Crystal; Space group; Case; Functional; Remark; Electron affinity [eV]; measured
platinum disulfide (PtS2); No. 164; 2D form, 2L; PBE+D3(BJ); -; 4.72; -
B1 lead sulfide(0 0 1); -; thickness t = 15.0 Å; GGA-PBE; -; 3.53; PbS (Fm-3m): electron affinity 4.6 eV (300 K)
Cd5SSe4(11-20); No. 160; thickness t = 8.7 Å; GGA-PBE; -; 4.38; -
lead carbonate (PbCO3); -; slab cut parallel to the (010) plane, with a thickness of about 8 Å; HSE06@PBE; -; 2.84; -
mercury sulfide (HgS); -; slab cut parallel to the (110) plane, with a thickness of about 12 Å; LDA; -; 5.34; -
SrCaTe2 (strontium calcium telluride); No. 123; (1 1 0) face, thickness t = 12.9 Å; r²SCAN; -; 2.57; -
Al5P3As2; -; slab cut parallel to the (100) plane, parent-cubic {110} orientation, thickness of about 8 Å, with replacement of the outermost arsenic by antimony; r2SCAN+D4; -; 4.17; -
Ge2SSe; No. 11; 2D form, 1-layer slab; PBE0@PBE; -; 2.80; -
Pt4Se5STe2; -; 2D form; GGA-PBE; doubtful; 4.36; -
orthorhombic BaCl2; Pnma; (010) surface, 9.4 Å film; PBEsol+D3; -; 1.90; -
CaHfO2F2(11-20); No. 160; thickness t = 3.7 Å; GGA-PBEsol; -; 1.56; -
gallium telluride (GaTe); No. 160; 2D form, 2L; SCAN; doubtful; 4.01; -